K3Gd3P4S16 (space group C2/c) by r2SCAN+rVV10 => electrons per atom (filled shells, K 3p) 6.0, band centre from the valence band top (filled shells, K 3p) -12.62 eV, electrons per atom (filled shells, Gd 5d) 1.8, electrons per atom (filled shells, Gd 4f) 7.1, band centre from the valence band top (filled shells, Gd 4f) -4.29 eV, electrons per atom (filled shells, P 3p) 2.8
PtNiSc₂ (space group P4/mmm) by r2SCAN => electrons per atom (filled shells, Sc 3d) 1.9, band centre from the Fermi level (filled shells, Sc 3d) -2.59 eV, electrons per atom (filled shells, Ni 3d) 8.9, band centre from the Fermi level (filled shells, Ni 3d) -2.07 eV, electrons per atom (filled shells, Pt 5d) 9.0, band centre from the Fermi level (filled shells, Pt 5d) -3.87 eV
Ba4SrRu3O12 (space group P63mc) by r2SCAN => electrons per atom (filled shells, Ba 5p) 5.9, band centre from the valence band top (filled shells, Ba 5p) -12.12 eV, electrons per atom (filled shells, Ru 4d) 5.7, band centre from the valence band top (filled shells, Ru 4d) -4.51 eV, electrons per atom (filled shells, O 2p) 5.0, band centre from the valence band top (filled shells, O 2p) -3.37 eV
V2WMo (space group P4/mmm) by r2SCAN => electrons per atom (filled shells, V 3d) 3.9, band centre from the Fermi level (filled shells, V 3d) -1.58 eV, electrons per atom (filled shells, W 5d) 5.1, band centre from the Fermi level (filled shells, W 5d) -2.15 eV, electrons per atom (filled shells, Mo 4d) 5.4, band centre from the Fermi level (filled shells, Mo 4d) -2.12 eV
weberite-type GaNiAg₂F₇ by r2SCAN+U => electrons per atom (filled shells, Ag 4d) 10, band centre from the valence band top (filled shells, Ag 4d) -0.91 eV, electrons per atom (filled shells, Ni 3d) 8.1, band centre from the valence band top (filled shells, Ni 3d) -2.49 eV, electrons per atom (filled shells, Ga 4s) 0.4, band centre from the valence band top (filled shells, Ga 4s) -7.69 eV
Al₇GaLa₈O₂₄ (space group Pm3̄m) by r2SCAN => electrons per atom (filled shells, Ga 4p) 0.7, band centre from the valence band top (filled shells, Ga 4p) -4.15 eV, electrons per atom (filled shells, Al 3p) 0.6, band centre from the valence band top (filled shells, Al 3p) -3.92 eV, electrons per atom (filled shells, O 2p) 5.0, band centre from the valence band top (filled shells, O 2p) -2.17 eV
Ni₃Mn₂WP₆O₂₄ (space group P1) by r2SCAN+U => electrons per atom (filled shells, Ni 3d) 8.1, band centre from the valence band top (filled shells, Ni 3d) -2.47 eV, electrons per atom (filled shells, Mn 3d) 5.0, band centre from the valence band top (filled shells, Mn 3d) -2.95 eV, electrons per atom (filled shells, W 5d) 3.0, band centre from the valence band top (filled shells, W 5d) -6.20 eV
Zn₂IrLa₂ (space group C2/m) by r2SCAN => electrons per atom (filled shells, La 5d) 2.5, band centre from the Fermi level (filled shells, La 5d) -2.09 eV, electrons per atom (filled shells, La 4f) 0.2, band centre from the Fermi level (filled shells, La 4f) -1.67 eV, electrons per atom (filled shells, Ir 5d) 8.2, band centre from the Fermi level (filled shells, Ir 5d) -2.55 eV
Ta2Ga3Al (space group C2/m) by r2SCAN => electrons per atom (filled shells, Ta 5d) 4.2, band centre from the Fermi level (filled shells, Ta 5d) -2.42 eV, electrons per atom (filled shells, Ga 4s) 1.0, band centre from the Fermi level (filled shells, Ga 4s) -6.52 eV, electrons per atom (filled shells, Ga 4p) 2.1, band centre from the Fermi level (filled shells, Ga 4p) -3.70 eV
CaNi2(VO)2(PO4)4 (space group Pmc21) by r2SCAN+U => electrons per atom (filled shells, O 2p) 5.0, band centre from the valence band top (filled shells, O 2p) -3.55 eV
La2MgAlO6 (space group R-3) by r2SCAN => electrons per atom (filled shells, La 5d) 1.2, band centre from the Fermi level (filled shells, La 5d) -2.36 eV, electrons per atom (filled shells, La 4f) 0.2, band centre from the Fermi level (filled shells, La 4f) -1.48 eV, electrons per atom (filled shells, Al 3p) 0.6, band centre from the Fermi level (filled shells, Al 3p) -3.30 eV
SrRhZnGa (space group R3m) by r2SCAN => electrons per atom (filled shells, Ga 4p) 2.8, band centre from the Fermi level (filled shells, Ga 4p) -2.77 eV
In₃Cu₂Sr (space group Cmcm) by r2SCAN => electrons per atom (filled shells, Cu 3d) 9.8, band centre from the Fermi level (filled shells, Cu 3d) -3.26 eV, electrons per atom (filled shells, In 5s) 1.2, band centre from the Fermi level (filled shells, In 5s) -6.08 eV, electrons per atom (filled shells, In 5p) 2.6, band centre from the Fermi level (filled shells, In 5p) -2.96 eV
CmPN₃ (space group P2₁) by r2SCAN => electrons per atom (filled shells, N 2p) 4.1, band centre from the Fermi level (filled shells, N 2p) -3.04 eV
Ti5MnCo6 (space group Cmmm) by r2SCAN => electrons per atom (filled shells, Ti 3d) 2.9, band centre from the Fermi level (filled shells, Ti 3d) -2.40 eV, electrons per atom (filled shells, Mn 3d) 5.6, band centre from the Fermi level (filled shells, Mn 3d) -2.76 eV, electrons per atom (filled shells, Co 3d) 7.8, band centre from the Fermi level (filled shells, Co 3d) -2.55 eV
Mg2Rh5InB2 (space group P4/mbm) by r2SCAN => electrons per atom (filled shells, Rh 4d) 8.4, band centre from the Fermi level (filled shells, Rh 4d) -2.74 eV, electrons per atom (filled shells, In 5s) 1.1, band centre from the Fermi level (filled shells, In 5s) -6.62 eV, electrons per atom (filled shells, In 5p) 2.3, band centre from the Fermi level (filled shells, In 5p) -3.55 eV